NaLi3TiS4 in P-43m, no. 215
functional: r²SCAN
field gradient Vzz (Na): 0.00 ×10²¹ V/m²
field gradient Vzz (Li): -0.047 ×10²¹ V/m²
field gradient's asymmetry (Li): 0.00
quadrupole coupling size (Li): 0.046 MHz
highest NQR line (Li): 0.023 MHz
field gradient Vzz (Ti): 0.00 ×10²¹ V/m²

Y2HfGe2 in P4/mbm
functional: r²SCAN
field gradient Vzz (Ge): 8.08 ×10²¹ V/m²
field gradient's asymmetry (Ge): 0.25
quadrupole coupling size (Ge): 38.3 MHz
highest NQR line (Ge): 6.35 MHz

CaRh4Ge6 in I-42m, no. 121
functional: r²SCAN
field gradient Vzz (Ca): 3.83 ×10²¹ V/m²
field gradient's asymmetry (Ca): 0.00
quadrupole coupling size (Ca): 3.78 MHz
highest NQR line (Ca): 0.809 MHz
field gradient Vzz (Rh): 4.98 ×10²¹ V/m²
field gradient's asymmetry (Rh): 0.89

ErCrTeO6 in P-31c, no. 163
functional: r²SCAN+U
field gradient Vzz (O): 9.76 ×10²¹ V/m²
field gradient's asymmetry (O): 0.74
quadrupole coupling size (O): 6.04 MHz
highest NQR line (O): 1.67 MHz

C16H8BrClF3NO in P-1, no. 2
functional: r²SCAN+rVV10
field gradient Vzz (O): 13.7 ×10²¹ V/m²
field gradient's asymmetry (O): 0.15
quadrupole coupling size (O): 8.49 MHz
highest NQR line (O): 2.54 MHz
field gradient Vzz (N): -7.97 ×10²¹ V/m²
field gradient's asymmetry (N): 0.09

Y5GeTe5 in C2/m, no. 12
functional: r²SCAN+rVV10
field gradient Vzz (Ge): 4.29 ×10²¹ V/m²
field gradient's asymmetry (Ge): 0.14
quadrupole coupling size (Ge): 20.3 MHz
highest NQR line (Ge): 3.39 MHz

VMn11Ga2Al2 in R-3m, no. 166
functional: r²SCAN
field gradient Vzz (V): -0.34 ×10²¹ V/m²
field gradient's asymmetry (V): 0.00
quadrupole coupling size (V): 0.423 MHz
highest NQR line (V): 0.091 MHz
field gradient Vzz (Ga): -0.23 ×10²¹ V/m²
field gradient's asymmetry (Ga): 0.00

NaSn2IBr4 in C2/m
functional: r²SCAN+rVV10
field gradient Vzz (I): -30.2 ×10²¹ V/m²
field gradient's asymmetry (I): 0.49
quadrupole coupling size (I): 502 MHz
highest NQR line (I): 144 MHz

CaAc2NpO6 in P21/c
functional: r²SCAN+U
field gradient Vzz (Ca): 1.28 ×10²¹ V/m²
field gradient's asymmetry (Ca): 0.15
quadrupole coupling size (Ca): 1.26 MHz
highest NQR line (Ca): 0.269 MHz
field gradient Vzz (Ac): -32.1 ×10²¹ V/m²
field gradient's asymmetry (Ac): 0.64

Co2NiPd6 in Fmmm, no. 69
functional: r²SCAN
field gradient Vzz (Co): -4.34 ×10²¹ V/m²
field gradient's asymmetry (Co): 0.37
quadrupole coupling size (Co): 44.0 MHz
highest NQR line (Co): 9.31 MHz
field gradient Vzz (Ni): -1.82 ×10²¹ V/m²
field gradient's asymmetry (Ni): 0.19

CaAcPH2 in Cmcm, no. 63
functional: r²SCAN
field gradient Vzz (Ca): 2.07 ×10²¹ V/m²
field gradient's asymmetry (Ca): 0.15
quadrupole coupling size (Ca): 2.04 MHz
highest NQR line (Ca): 0.437 MHz
field gradient Vzz (Ac): -15.6 ×10²¹ V/m²
field gradient's asymmetry (Ac): 0.17

Sc8IrZn2 in C2/m, no. 12
functional: r²SCAN
field gradient Vzz (Zn): -4.36 ×10²¹ V/m²
field gradient's asymmetry (Zn): 0.36
quadrupole coupling size (Zn): 12.9 MHz
highest NQR line (Zn): 3.76 MHz

C16H18N4S2 in P21/c
functional: r²SCAN+rVV10
field gradient Vzz (S): -19.9 ×10²¹ V/m²
field gradient's asymmetry (S): 0.80
quadrupole coupling size (S): 33.4 MHz
highest NQR line (S): 18.4 MHz

CaTcCl6 in C2/m, no. 12
functional: r²SCAN+rVV10
field gradient Vzz (Ca): -2.72 ×10²¹ V/m²
field gradient's asymmetry (Ca): 0.05
quadrupole coupling size (Ca): 2.69 MHz
highest NQR line (Ca): 0.575 MHz
field gradient Vzz (Tc): -1.38 ×10²¹ V/m²
field gradient's asymmetry (Tc): 0.05

Sr2MoO5 in C2/m, no. 12
functional: r²SCAN
field gradient Vzz (Mo): -6.17 ×10²¹ V/m²
field gradient's asymmetry (Mo): 0.00
quadrupole coupling size (Mo): 3.28 MHz
highest NQR line (Mo): 0.985 MHz

ZnInGaTeS3 in P1, no. 1
functional: r²SCAN+rVV10
field gradient Vzz (Zn): 1.22 ×10²¹ V/m²
field gradient's asymmetry (Zn): 0.37
quadrupole coupling size (Zn): 3.60 MHz
highest NQR line (Zn): 1.05 MHz
field gradient Vzz (In): -3.11 ×10²¹ V/m²
field gradient's asymmetry (In): 0.04

Ta2CSe2 in P-3m1, no. 164
functional: r²SCAN+rVV10
field gradient Vzz (Ta): -7.66 ×10²¹ V/m²
field gradient's asymmetry (Ta): 0.00
quadrupole coupling size (Ta): 587 MHz
highest NQR line (Ta): 126 MHz
field gradient Vzz (C): 0.05 ×10²¹ V/m²
field gradient's asymmetry (C): 0.00

Pd6Al2B in Fm-3m, no. 225
functional: r²SCAN
field gradient Vzz (Pd): -3.74 ×10²¹ V/m²
field gradient's asymmetry (Pd): 0.00
quadrupole coupling size (Pd): 59.7 MHz
highest NQR line (Pd): 17.9 MHz
field gradient Vzz (Al): 0.00 ×10²¹ V/m²
field gradient Vzz (B): 0.00 ×10²¹ V/m²

KSrAsCl6 in P312, no. 149
functional: r²SCAN+rVV10
field gradient Vzz (K): -0.031 ×10²¹ V/m²
field gradient's asymmetry (K): 0.00
quadrupole coupling size (K): 0.046 MHz
highest NQR line (K): 0.023 MHz
field gradient Vzz (Sr): 3.67 ×10²¹ V/m²
field gradient's asymmetry (Sr): 0.00

Fr2NaAmI6 in Fm-3m, no. 225
functional: r²SCAN+rVV10
field gradient Vzz (Fr): -0.72 ×10²¹ V/m²
field gradient's asymmetry (Fr): 0.00
field gradient Vzz (Na): 0.00 ×10²¹ V/m²
field gradient Vzz (I): 12.5 ×10²¹ V/m²
field gradient's asymmetry (I): 0.24
quadrupole coupling size (I): 207 MHz

Y2MgCoC in P4/mmm, no. 123
functional: r²SCAN
field gradient Vzz (Co): -6.83 ×10²¹ V/m²
field gradient's asymmetry (Co): 0.00
quadrupole coupling size (Co): 69.4 MHz
highest NQR line (Co): 14.9 MHz
field gradient Vzz (C): -2.57 ×10²¹ V/m²
field gradient's asymmetry (C): 0.00

NbIr3In2 in P4/mmm, no. 123
functional: r²SCAN
field gradient Vzz (Nb): 1.09 ×10²¹ V/m²
field gradient's asymmetry (Nb): 0.00
quadrupole coupling size (Nb): 8.44 MHz
highest NQR line (Nb): 1.41 MHz
field gradient Vzz (In): -4.22 ×10²¹ V/m²
field gradient's asymmetry (In): 0.00

C34H32N2S2 in P-1, no. 2
functional: r²SCAN+rVV10
field gradient Vzz (N): -12.3 ×10²¹ V/m²
field gradient's asymmetry (N): 0.06
quadrupole coupling size (N): 6.10 MHz
highest NQR line (N): 4.66 MHz
field gradient Vzz (S): 18.4 ×10²¹ V/m²
field gradient's asymmetry (S): 0.92

Cs2SrV3F12 in C2/m
functional: r²SCAN+U
field gradient Vzz (Cs): -4.65 ×10²¹ V/m²
field gradient's asymmetry (Cs): 0.46
quadrupole coupling size (Cs): 0.386 MHz
highest NQR line (Cs): 0.081 MHz
field gradient Vzz (Sr): 7.01 ×10²¹ V/m²
field gradient's asymmetry (Sr): 0.61